Within rev-vdW-DF2//r2SCAN+rVV10, tetrakis(dimethylamido)hafnium adsorbed on (-111) facet of monoclinic HfO2 bearing 2.3 terminal and 6.9 bridging chlorine atoms per square nanometer (1.31 nm² surface unit cell) (remark: not checked against measurements; includes the strain of a crowded layer) is found to have a molecular adsorption energy (negative if bound) of -0.64 eV. Dicarbonyl(methylcyclopentadienyl)(nitrosyl)molybdenum adsorbed on a full inhibitor layer of aniline (bound by aniline → C6H6N* + ½ H2; 4.5 per nm²) on clean TiN(100) surface (1.78 nm² surface unit cell) was studied in optB88-vdW//r2SCAN+rVV10 (remark: not checked against measurements; its electronic state is in doubt), where its molecular adsorption energy (negative if bound) equals -0.62 eV. Tetrakis(dimethylamido)molybdenum adsorbed on a full inhibitor layer of aniline (bound by aniline → C6H6N* + ½ H2; 2.7 per nm²) on bare W(110) (1.48 nm² cell) was studied in optB88-vdW//r2SCAN+rVV10 (remark: not checked against measurements), where its molecular adsorption energy (negative if bound) equals -0.99 eV.